First-principles data

formula, space group, case, functional, remark, result
ZrSi5N8, I-4, -, PET-OMAD-S (machine-learned potential), -, lowest optical phonon frequency at Γ (imaginary shown as negative) 69.83 cm-1
Pb3Se2Te, #164, -, GGA-PBEsol, -, lowest optical phonon frequency at Γ (imaginary shown as negative) 43.95 cm-1
InGaSe2, R3m, on the lattice of InGaS2, SevenNet-0+D3(BJ) (machine-learned potential), -, lowest optical phonon frequency at Γ (imaginary shown as negative) 30.66 cm-1
ordered Si0.625Ge0.375, #215, uniaxial [110] strain of -2.25%, GFN1-xTB (tight binding), -, lowest optical phonon frequency at Γ (imaginary shown as negative) 77.26 cm-1
WMo2N3, P-3m1, -, MACE-MPA-0 (machine-learned potential), -, lowest optical phonon frequency at Γ (imaginary shown as negative) 68.12 cm-1
AgScSe2, #123, -, PET-OMat-S (machine-learned potential), -, lowest optical phonon frequency at Γ (imaginary shown as negative) -68.89 cm-1
ordered Cd0.75Zn0.25Te, #156, -, GGA-PBE, -, lowest optical phonon frequency at Γ (imaginary shown as negative) 23.12 cm-1
Cs2PdCl4 (cesium tetrachloropalladate(II)), #123, -, r²SCAN, -, lowest optical phonon frequency at Γ (imaginary shown as negative) 55.01 cm-1
Ti3Cu2Ru, Pmmn, -, MACE-MPA-0 (machine-learned potential), -, lowest optical phonon frequency at Γ (imaginary shown as negative) 86.75 cm-1
TiSiO4, Cmmm, -, GGA-PBEsol, doubtful, lowest optical phonon frequency at Γ (imaginary shown as negative) 92.11 cm-1; ε∞ (isotropic average) 5.738; direction-averaged n(0) 2.396
V6SnSb, #200, -, GGA-PBE, -, lowest optical phonon frequency at Γ (imaginary shown as negative) 98.22 cm-1
CdCN2, R-3m, -, MACE-MPA-0 (machine-learned potential), -, lowest optical phonon frequency at Γ (imaginary shown as negative) 152.8 cm-1
ordered InSe0.5S0.5, #156, under 1.5 GPa pressure, PBE+D3(BJ), -, lowest optical phonon frequency at Γ (imaginary shown as negative) 28.07 cm-1
In4Al2P3Sb3, #156, -, PET-OMat-S (machine-learned potential), -, lowest optical phonon frequency at Γ (imaginary shown as negative) 27.32 cm-1
Sc2LuAlO6, R3, -, SevenNet-0 (machine-learned potential), -, lowest optical phonon frequency at Γ (imaginary shown as negative) 154.2 cm-1
BiSbSe2Te, -, "nanosheet, biaxially strained in plane by -1%", r²SCAN, -, lowest optical phonon frequency at Γ (imaginary shown as negative) 44.87 cm-1
RhSb3 (rhodium triantimonide), #204, -, r²SCAN, -, lowest optical phonon frequency at Γ (imaginary shown as negative) 80.59 cm-1
Al5P4As, I-4, -, PET-OMat-S+D3(BJ) (machine-learned potential), -, lowest optical phonon frequency at Γ (imaginary shown as negative) 133.7 cm-1
ordered W0.5Mo0.5SSe, #156, +2% (0001) biaxial strain, GFN1-xTB (tight binding), -, lowest optical phonon frequency at Γ (imaginary shown as negative) 13.33 cm-1
ZrTi2N3, #139, -, PET-MAD-S 1.6 (machine-learned potential), -, lowest optical phonon frequency at Γ (imaginary shown as negative) 160.8 cm-1
ScCu2, #191, under 3 GPa pressure, SevenNet-0 (machine-learned potential), -, lowest optical phonon frequency at Γ (imaginary shown as negative) 72.42 cm-1
ordered AlP0.5As0.5, #160, -, r²SCAN, -, lowest optical phonon frequency at Γ (imaginary shown as negative) 96.45 cm-1
ordered Si0.5Ge0.5, #187, +2.4% (10-10) biaxial strain, CHGNet 0.3.0 (machine-learned potential), -, lowest optical phonon frequency at Γ (imaginary shown as negative) 43.67 cm-1
ScSr2NbO6, #123, -, GGA-PBEsol, -, lowest optical phonon frequency at Γ (imaginary shown as negative) -150.6 cm-1
ordered AlP0.5As0.25Sb0.25, #160, -, GGA-PBE, -, lowest optical phonon frequency at Γ (imaginary shown as negative) 50.63 cm-1
HfSiO4 (hafnium silicate), #141, -, r²SCAN, -, lowest optical phonon frequency at Γ (imaginary shown as negative) 145.0 cm-1
ordered Ga0.5In0.25Al0.25Sb, #156, -, MACE-MPA-0 (machine-learned potential), -, lowest optical phonon frequency at Γ (imaginary shown as negative) 35.34 cm-1
MoSSe, -, "nanosheet, biaxially strained in plane by +1.2%", PET-OMAD-S (machine-learned potential), -, lowest optical phonon frequency at Γ (imaginary shown as negative) 121.2 cm-1
Pd3PtGe2Sn2, #6, -, SevenNet-l3i5 (machine-learned potential), -, lowest optical phonon frequency at Γ (imaginary shown as negative) 58.65 cm-1
HfSi5C6, #156, -, GFN1-xTB (tight binding), -, lowest optical phonon frequency at Γ (imaginary shown as negative) 46.14 cm-1
SnF4 (tin(IV) fluoride), #139, -, PBE+D3(BJ), -, lowest optical phonon frequency at Γ (imaginary shown as negative) 132.0 cm-1; ε∞ (isotropic average) 2.450; direction-averaged n(0) 1.565; linear birefringence (e-ray index minus o-ray index) -0.008
CsCl-type MgPd, #221, uniaxial [001] strain of +1%, GGA-PBEsol, -, lowest optical phonon frequency at Γ (imaginary shown as negative) 249.1 cm-1